Calculated properties

| formula | symmetry | case | functional | remark | result |
|---|---|---|---|---|---|
| ordered Zr0.5Ti0.5AsTe | Imm2 | neutral As antisite on the Ti site, supercell size: 30 atoms, reference: pure elements | PBEsol | - | formation energy 3.82 eV |
| IrZr3N | Cmcm | neutral Ir monovacancy, 30-site supercell | HSEsol | - | DOS near EF (about ±0.4 eV) 0.460 states/eV per atom |
| Mg3RhCu2 | P4/mmm | (110) surface, 11.1 Å film | r2SCAN+SOC | - | E_surf 1.33 J/m^2 |
| Co2FeSi | Fm-3m | Sb substituting for Co, 1 in 16 | MACE-MPA-0 (machine-learned potential) | - | ΔE_sub 3.93 eV |
| Sn2GaPtBa | I4mm | - | vdW-DF | - | DOS near EF (about ±0.4 eV) 0.372 states/eV per atom |
| Mg3BN3 | P63/m | (0001)-oriented surface, film 11.2 angstroms in thickness | r2SCAN | - | electron affinity 2.56 eV |
| ordered ZnS0.5Se0.25Te0.25 | Pmm2 | neutral Se monovacancy, supercell size: 32 atoms, reference: pure elements | revTPSS | doubtful: it includes the strain energy of another functional's geometry | formation energy 3.19 eV |
| Pd3Co11 | P3m1 | - | SevenNet-l3i5 (machine-learned potential) | - | bulk modulus 209 GPa |
| YSi | P21/m | - | r2SCAN | - | bulk modulus 93 GPa |
| Cu3Pt | I4/mmm | (100)-oriented surface, film 5.6 angstroms in thickness | HSE06 | doubtful: it includes the strain energy of another functional's geometry | E_surf 1.59 J/m^2 |
| Cu4Ag | C2/m | (001)-oriented surface, film 4.1 angstroms in thickness | PBEsol | - | work function φ 4.42 eV |
| ordered Ga0.375Al0.625P0.875As0.125 | R3m | neutral Ga self-interstitial, supercell size: 48 atoms, reference: pure elements | MACE-MPA-0 (machine-learned potential) | - | formation energy 2.32 eV |